crystal, space group, system, functional, remark, result
trigonal intermetallic Ni2Al3, P-3m1, Ru in an interstitial position, r²SCAN + defect scattering theory, not checked against measurements, isotropic average of the dilute-limit defect resistivity per at.% 12.8 μΩ cm per at.%; specific residual resistivity along the a axis (dilute limit) 11.7 μΩ cm per at.%; specific residual resistivity along the c axis (dilute limit) 14.9 μΩ cm per at.%
"MeOH adsorbed on bare α-quartz SiO2(0001), closed by siloxane bridges", -, associative (non-dissociative) adsorption at 0.70 nm⁻², r²SCAN+rVV10, -, nearest nonbonded approach of adsorbate H to surface O 2.33 angstrom; largest C-O bond length change upon adsorption -0.004 angstrom; largest C-H bond length change upon adsorption 0.002 angstrom; largest O-H bond length change upon adsorption 0.001 angstrom
α-MoSi2, I4/mmm, -, LAK, not checked against measurements, "specific Sharvin conductance, (001) plane 0.103 ×10¹⁵ S/m²; specific Sharvin conductance, (100) plane 0.0995 ×10¹⁵ S/m²; specific Sharvin conductance, (110) plane 0.104 ×10¹⁵ S/m²; specific Sharvin conductance, (101) plane 0.113 ×10¹⁵ S/m²; specific Sharvin conductance, (111) plane 0.110 ×10¹⁵ S/m²; ballistic conductance per area, mean over all planes 0.113 ×10¹⁵ S/m²"
a-InGaZnO (In:Ga:Zn = 2:1:1), -, "O atom (neighbours Zn at 1.99 Å (which has 4 O), In at 2.13 Å (4 O), In at 2.26 Å (6 O), In at 2.38 Å (5 O); 2.69 Å from the defect) at interstitial H (charge 0; as H on metal; nearest metals In at 1.9 Å, Ga at 2.5 Å, In at 3.0 Å, Zn at 3.2 Å and In at 3.3 Å)", LAK on r²SCAN geometries, a learned potential made the glass; the structure isn't a minimum in HSE06; this form is never the stable one in HSE06, s-projected atomic spin population (PAW sphere) 0.003 electrons; atomic p spin population (PAW sphere) 0.146 electrons
hydrogen-terminated Si(111) surface with one H atom bonded to each topmost Si, -, "reaction Si-H* + Si2Cl6 → Si-Si(SiCl3)Cl2* + HCl (ligand exchange on a hydrogen-ended surface; SiCl3 = trichlorosilyl), 1.15 nm² supercell", r²SCAN+rVV10, -, length of the new Si-Si bond in the product 2.37 Å
wurtzite OZn, -, "N atom occupying an O lattice site neighboring a Zn monovacancy, charge -2, spin 1/2, about Cs symmetry, nucleus: O with 4 Zn at 1.95 to 2.03 Å, 3.06 Å from the atom with the most spin, mean of 2 alike", r²SCAN on HSE06 geometries, in a test radical the isotropic part was over 25% off the all-electron value, ¹⁷O isotropic hyperfine coupling constant -13.3 MHz; ¹⁷O anisotropic hfi parameter (A∥ − a)/2 -3.68 MHz
amorphous In-Ga-Zn oxide (In:Ga:Zn = 1:3:2), -, "Ga atom (bonded to 5 O at 1.88 to 1.97 Å), defect-free, quenched sample 5", r²SCAN with semicore states, such values missed their lab check; a learned potential made the glass, ⁷¹Ga quadrupolar coupling constant C_Q 12.5 MHz
"cerium-doped ZrO2 in the polar Pca2_1 phase, Ce on 6.25% of cation sites", -, "(001) film, -1% epitaxial strain, one Zr30Ce2O64 SQS supercell", r2SCAN meta-GGA, not checked against measurements, a-axis length 5.252 angstrom; b lattice parameter 5.047 angstrom; cell length c 5.158 angstrom
"slab model of the tetragonal HfO2 (110) surface (P42/nmc, free-standing, 4 cation layers)", -, "2 O removed from each face of the 26 Å² slab cell with 2 F added for each one, indexed using cell edges of 3.6, 3.6 and 5.2 Å", HSE06 on r²SCAN+rVV10 geometries, "not checked against measurements; the film left that phase as it relaxed, and what it became depends on the search; the k-mesh can miss a band edge", "E_vac − E_VBM averaged over both surfaces 8.50 eV; depth of the conduction band minimum below the vacuum level, averaged over both faces 2.59 eV; calculated band-gap energy (counting any surface states) 5.91 eV"
amorphous In-Ga-Zn oxide (In:Ga:Zn = 4:1:1), -, "In atom (bonded to 5 O; to 6 O without the defect; 2.33 Å from the defect) at an O vacancy (charge +2; the missing O was bonded to 3 In and 1 Ga; nearest metals In at 2.2 Å, In at 2.3 Å, In at 2.4 Å, Ga at 2.4 Å and In at 3.1 Å)", r2SCAN meta-GGA, "such values missed their lab check, which had only other elements; a learned potential made the glass; the sign means little, as η is near 1", ¹¹⁵In quadrupolar coupling constant C_Q -119 MHz; EFG asymmetry parameter η 1
gas-phase reaction SiFCl3 → SiCl3 + F, -, -, PBE0-D3(BJ), -, "Si-F bond length to the leaving ligand in the reactant 1.575 angstrom; total WMBO to the leaving ligand 0.66; relaxed force constant of the cleaved bond, before cleavage 575 N/m; Σq_Bader over the atoms of the leaving ligand, reactant state -0.85 e; De to unrelaxed fragments 623 kJ mol⁻¹"
the reaction CH3* → CH2* + H* on Pt(111), -, -, harmonic transition-state theory on RPBE//rev-vdW-DF2, -, "log10 of the forward rate coefficient in s⁻¹ at 200 °C 3.7; log10 of the forward rate coefficient in s⁻¹ at 300 °C 5.2; log10 of the forward rate coefficient in s⁻¹ at 400 °C 6.2; log10 of the reverse rate constant in s⁻¹ at 300 °C, per site at unit coverages 7.5"
a-In2O3, -, "O atom (bonded to 5 In; 2.95 Å from the defect) at an O vacancy (charge 0; the missing O was bonded to 3 In; nearest metals In at 1.5 Å, In at 1.8 Å, In at 3.0 Å, In at 3.6 Å and In at 3.7 Å)", r2SCAN meta-GGA, such values missed their lab check; a learned potential made the glass, ¹⁷O NMR quadrupolar coupling parameter C_Q -1.12 MHz; EFG asymmetry parameter η 0.20
half-Heusler MgPtSb, -, "(111) single crystal, in-plane transport perpendicular to [10-1], fully diffuse surface scattering (p = 0)", r²SCAN + a Boltzmann size-effect model, not checked against measurements; its bulk resistivity comes from a calculation that missed its lab check, resistivity of a 5 nm wide square wire at 295 K 33.6 micro-ohm cm; resistivity of a 10 nm wide square wire at 295 K 22.4 micro-ohm cm; resistivity of a 20 nm wide square wire at 295 K 16.8 micro-ohm cm
BH3 on Br/Mo(110) at an Br precoverage of 6.2 atoms/nm², -, surface cell area 1.12 nm², RPBE//rev-vdW-DF2, the same calculation in rev-vdW-DF2 missed its lab check on clean surfaces, adsorption energy E_ads (negative = bound) -1.66 eV; coverage-induced change in adsorption energy from the clean surface (positive if weaker) 0.78 eV
"e + SiH2F2 → F + SiH2F+ + 2e (dissociative ionization, gas phase)", -, -, ωB97M-V//ωB97X-D3(BJ), not checked against measurements, thermochemical threshold at 0 K 14.77 eV
zincblende Al0.67Sc0.33N with 2.08% La cation substitution, -, "fully relaxed Al31Sc16LaN48 supercell, one special quasi-random structure", r²SCAN+rVV10, not checked against measurements, total energy difference with respect to the wurtzite phase 114.0 meV per formula unit
bare (111) face of copper, -, "(cyclopentadienyl)tris(dimethylamido)hafnium adsorbed on a full inhibitor layer of pyrrole (bound by pyrrole → C4H4N* + ½ H2; 4.0 per nm²), 1.48 nm² supercell", transition-state theory on optB88-vdW//r²SCAN+rVV10, not checked against measurements; with estimated vibrations, Arrhenius E_des for intact molecular desorption at 250 °C 1.02 eV; log10 of the rate coefficient for molecular desorption in s⁻¹ at 150 °C 6.9; log10 of the rate coefficient for molecular desorption in s⁻¹ at 250 °C 9.3; log10 of the rate coefficient for molecular desorption in s⁻¹ at 350 °C 10.9
gaseous MoBr(CO), -, name: bromo(carbonyl)molybdenum, binary-encounter-Bethe (BEB) theory on Hartree-Fock orbitals with an ωB97M-V threshold, not checked against measurements; Hartree-Fock's electronic state may differ from DFT's, ionization rate constant Kiz for Maxwellian electrons at Te = 2 eV 6.1e-16 m³/s; ionization rate constant Kiz for Maxwellian electrons at Te = 3 eV 4.1e-15 m³/s; ionization rate constant Kiz for Maxwellian electrons at Te = 5 eV 2.2e-14 m³/s; ionization rate constant Kiz for Maxwellian electrons at Te = 10 eV 9.8e-14 m³/s
a-InGaZnO (In:Ga:Zn = 5:1:6), -, "In atom (with a share of the trapped electrons; neighbours O at 2.10, 2.12 and 2.15 Å; nearest metal Zn at 2.91 Å; 3.0 Å from the defect) at interstitial H (charge -1; as a hydroxyl; nearest metals In at 2.5 Å, In at 2.6 Å, Zn at 2.6 Å, Zn at 2.7 Å and In at 2.9 Å)", HSE06 ΔSCF on r²SCAN geometries, "not checked against measurements; a learned potential made the glass; it may ionize in a larger cell; metals trap two of the electrons, and in HSE06 such forms are almost never as stable as charge +1; includes a lasting rearrangement of the glass; without the cell's charged background, about 0.2 eV higher per unit of positive charge", core-electron binding energy shift ΔCEBE of In 3d from the In mean in the defect-free film -0.37 eV
pristine a-InGaZnO4 after adsorption of 5.2 H/nm², -, "removal of one surface atom as H2O(g), 1.16 nm² surface cell", HSE06//r²SCAN+rVV10, "not checked against measurements; a rebuilt layer, which a real surface needn't reach; an upper bound; one patch of a glass that a learned potential made", "energy cost of removal at the easiest site found, with any ligands abstracted from the surface 1.46 eV"
a-InGaZnO (In:Ga:Zn = 4:2:3), -, "O atom (bonded to 1 In, 2 Ga and 1 Zn; 3.42 Å from the defect) at an O vacancy (charge 0; the missing O was bonded to 2 In and 1 Ga; nearest metals Ga at 1.6 Å, In at 1.8 Å, In at 1.9 Å, In at 3.1 Å and Ga at 3.3 Å)", r2SCAN meta-GGA, such values missed their lab check; a learned potential made the glass, ¹⁷O NMR quadrupolar coupling parameter C_Q 2.12 MHz; EFG asymmetry parameter η 0.75
cubic C, Fd-3m, "Pd substitutional, charge state +1, 1 unpaired electron, free-carrier scattering neglected, defect concentration 1 × 10²⁰ cm⁻³", PBEsol (partly with r²SCAN force constants) + T-matrix and Boltzmann transport, "the same calculation in r2SCAN missed its lab check on dopants that give free carriers; leaves out scattering by the defect's spin or reorientation; rough, as its spin state depends on the k-points", mean phonon-defect scattering rate at 4 THz (mass perturbation only) 4.8 ns⁻¹; mean phonon-defect scattering rate at 6 THz (mass perturbation only) 74 ns⁻¹; mean phonon-defect scattering rate at 8 THz (mass perturbation only) 850 ns⁻¹; mean phonon-defect scattering rate at 12 THz (mass perturbation only) 110 ns⁻¹; mean phonon-defect scattering rate at 16 THz (mass perturbation only) 61 ns⁻¹; mean phonon-defect scattering rate at 24 THz (mass perturbation only) 80 ns⁻¹
SiO2 on (001)-oriented Si0.75Ge0.25 strained to match the silicon lattice, -, Ge atom (bonded to 3 Si at 2.35 to 2.38 Å and 1 Ge at 2.42 Å; 3.8 Å from the defect's centre; 4.7 Å into the Si0.75Ge0.25 from the interface) at a Si vacancy (charge 0; 4.8 Å into the Si0.75Ge0.25 from the interface) in a stack, r²SCAN ΔSCF on HSE06 geometries, atoms' shifts narrowly missed their lab check; one small model of the interface; the alloy is an ordered stand-in, shift in the germanium 2p core-electron binding energy from its mean inside the pristine Si0.75Ge0.25 -0.13 eV